DFT results

formula; space group; system; functional; ionization energy [eV]
CaRuO4(001) surface; P-1, #2; -; r²SCAN; 5.92
Cu2GeSe2S(100) surface; Cmc2_1, #36; -; r²SCAN; 4.93
LaBi3S6; P21/m; (101) surface; r2SCAN+rVV10; 6.05
BaY2F8; I222; (013) surface; r²SCAN; 8.47
half-Heusler LiZnP(110) surface; -; -; r²SCAN; 5.03
Bi2Po3(0001) surface; R-3m, #166; -; r2SCAN+rVV10; 5.16
PbCl2-type BaBrCl(001) surface; Pnma, #62; -; r2SCAN+rVV10; 6.59
ordered Ta0.5Nb0.5O2(201) surface; C2/m, #12; -; r²SCAN; 4.23
Ba(BrO3)2(010) surface; Fdd2, #43; -; r²SCAN; 7.59
Ba2NiUO6; Fm-3m; (110) surface; r2SCAN+U; 5.40
Li4SrP2(0001) surface; R-3m, #166; -; r²SCAN; 3.37
BaSr2O3(10-12) surface; P-3m1, #164; -; r²SCAN; 3.56
beta-Li3TaO4(010) surface; C2/c, #15; -; r²SCAN; 6.25
Cs2LiScCl6(01-12) surface; R-3m, #166; -; r²SCAN; 6.60
spinel ZnRh2O4(111) surface; -; -; r2SCAN+rVV10; 4.22
behierite (TaBO4); -; (101)-oriented surface; r²SCAN; 7.48